geikielite (MgTiO3) (space group R-3), Te substituting for Mg, 1 in 8 | DFT (PBEsol) | substitution energy: 7.97 eV
rhombohedral Sr3Sc4O9 (space group R3), substitutional mercury on the scandium site (site 2 of 4), 1 of 8 replaced | DFT (LDA) | net spin moment of the cell: 1 μB | largest spin moment on one atom: 0.157 μB
rhombohedral Hf4VC5 (space group R-3m), neutral hafnium-site vacancy (site 1 of 2), 30-atom supercell, elemental reference states | MACE-MPA-0 (machine-learned potential) | formation energy: 7.74 eV
orthorhombic BaTeS3 (space group Pnma) | hybrid DFT (HSE06) | computed smallest direct gap: 3.004 eV
(100)-oriented tetragonal Ru5Ir4 surface (space group I4/mmm), thickness t = 8.0 Å | hybrid DFT (HSE06) (remark: doubtful: it includes the strain energy of another functional's geometry) | surface energy: 3.36 J/m2
monoclinic Y5Ru2O12 (space group C2/m) | AM05 | largest spin moment on one atom: 1.627 μB
orthorhombic In8PAs6Sb (space group Fmm2) | vdW-DF2 | computed gap between filled and empty levels: 0.035 eV
monoclinic MnSb4Se7 (space group C2/m), neutral copper at an interstitial site, supercell of 36 atoms | HSEsol (remark: not the ground state) | computed widest gap near the Fermi level: 0.537 eV | net spin moment of the cell: 14 μB | largest spin moment on one atom: 4.523 μB